formula, space group, system, theory, remark, result
K4ZnP2, R-3m, -, GGA-PBEsol, -, formation energy from the elements -0.38 eV/atom
ordered ZrGe₀.₅Si₀.₅O₄, "P3m1, #156", -, PBE0@PBE, -, calculated bandgap 6.38 eV
MoHfO₅, "C2/m, #12", -2.4% strain applied along the [100] axis, HSE06@PBE, -, calculated bandgap 3.76 eV
AlGa₂Sb₃, "P6₃mc, #186", -, RPBE, doubtful: it includes the strain energy of another functional's geometry, formation energy from the elements -0.18 eV/atom